Calculations on Y2Sc2CBi2 [I4/mmm] with DFT-r2SCAN yield an electronic density of states at the Fermi level N(EF) of 0.52 per eV per atom.
Calculations on NbNiPt6 [#69] with DFT-r2SCAN yield an electronic density of states at the Fermi level N(EF) of 0.72 per eV per atom.
With DFT-r2SCAN, we obtain for Sc2TiZn3 [#123] an electronic density of states at the Fermi level N(EF) of 0.54 per eV per atom.
Calculations on Ca3Sn [#176] with DFT-r2SCAN yield an electronic density of states at the Fermi level N(EF) of 0.30 per eV per atom.